Computed values

compound  system  method  remark  result
Pca2₁ ZrO2 with 6.25% Gd on cation sites, compensated by vacancies on 1.56% of O sites  film orientation (001), biaxial strain +1%, alloy model: one Zr30Gd2O63 SQS, domain state: single, tensor axes: 1 = long axis, 3 = P direction from the fluorite reference  GGA-PBEsol  not checked against measurements  C11 309 GPa; C22 353 GPa; C33 351 GPa; C23 121 GPa; C13 103 GPa; C12 118 GPa
wurtzite GaN with B on 12.5% of the cation sites  stress-free, one quasi-random Ga42B6N48 cell, single domain  r²SCAN  not checked against measurements  C11 387 GPa; C12 137 GPa; C13 106 GPa; C33 397 GPa; C44 107 GPa
wz-AlN with In on 8.33% of all cation sites, ordered into alternate cation layers along c  relaxed lattice, Al44In4N48 simulation cell, single ferroelectric domain  r²SCAN+rVV10  not checked against measurements  C11 385 GPa; C12 137 GPa; C13 106 GPa; C33 375 GPa; C44 113 GPa
oxygen-deficient ferroelectric o-phase HfO2 (Pca2_1), uncompensated, O-site vacancy fraction 3.12%  (001) film, biaxial misfit strain +2%, Hf32O62 computational cell, one domain, axis 1 longest, P defined relative to fluorite and pointing along axis 3  GGA-PBEsol  not checked against measurements  C11 288 GPa; C22 359 GPa; C33 321 GPa; C23 105 GPa; C13 80 GPa; C12 94 GPa
Pca2₁ ZrO2 with 6.25% Lu on cation sites, compensated by vacancies on 1.56% of O sites  film orientation (111), biaxial strain +2%, alloy model: one Zr30Lu2O63 SQS, domain state: single, tensor axes: 1 = long axis, 3 = P direction from the fluorite reference  r²SCAN+rVV10  not checked against measurements  C11 293 GPa; C22 363 GPa; C33 366 GPa; C23 114 GPa; C13 82 GPa; C12 107 GPa
polar orthorhombic (Pca21) HfO2 with Sc on 6.25% of the cation sites and compensating vacancies on 1.56% of the O sites  stress-free, one quasi-random Hf30Sc2O63 cell, single domain, axis 1 the long one and 3 along the polarization as counted from fluorite  r²SCAN  not checked against measurements  C11 375 GPa; C22 403 GPa; C33 406 GPa; C23 132 GPa; C13 111 GPa; C12 144 GPa
polar orthorhombic (Pca21) Hf0.5Zr0.5O2 with Tb on 12.5% of the cation sites and compensating vacancies on 3.12% of the O sites  stress-free, one quasi-random Hf14Zr14Tb4O62 cell, single domain, axis 1 the long one and 3 along the polarization as counted from fluorite  r²SCAN+rVV10  not checked against measurements  C11 334 GPa; C22 378 GPa; C33 381 GPa; C23 133 GPa; C13 118 GPa; C12 147 GPa
(Mg, Si)-codoped w-AlN with Mg on 8.33% and Si on 8.33% of cation sites  (0001) film, εxx = εyy = 0%, single SQS cell (Al40Mg4Si4N48), single ferroelectric domain  r²SCAN+rVV10  not checked against measurements  C11 391 GPa; C12 136 GPa; C13 106 GPa; C33 363 GPa; C44 117 GPa
Pca2₁ Hf0.5Zr0.5O2 with 3.12% Zn on cation sites, compensated by vacancies on 1.56% of O sites  film orientation (001), biaxial strain 0%, alloy model: one Zr16Hf15ZnO63 SQS, domain state: single, tensor axes: 1 = long axis, 3 = P direction from the fluorite reference  LDA  not checked against measurements  C11 388 GPa; C22 388 GPa; C33 383 GPa; C23 133 GPa; C13 127 GPa; C12 157 GPa
(Ca, Hf)-codoped w-AlN with Ca on 16.7% and Hf on 16.7% of cation sites  0 GPa, Al32Ca8Hf8N48 quasirandom supercell, single configuration, one polar domain  LDA  not checked against measurements  C11 271 GPa; C12 138 GPa; C13 123 GPa; C33 212 GPa; C44 81 GPa
magnesium-doped wurtzite ZnO (33.3% of cation sites)  (0001) film, εxx = εyy = +2%, single SQS cell (Zn32Mg16O48), single ferroelectric domain  LDA  not checked against measurements  C11 207 GPa; C12 119 GPa; C13 111 GPa; C33 156 GPa; C44 48 GPa
ZrO2 (Pca2₁) doped with Ge at 6.25% of the cation sublattice  film orientation (001), biaxial strain +1%, alloy model: one Zr30Ge2O64 SQS, domain state: single, tensor axes: 1 = long axis, 3 = P direction from the fluorite reference  LDA  not checked against measurements  C11 305 GPa; C22 368 GPa; C33 365 GPa; C23 130 GPa; C13 105 GPa; C12 113 GPa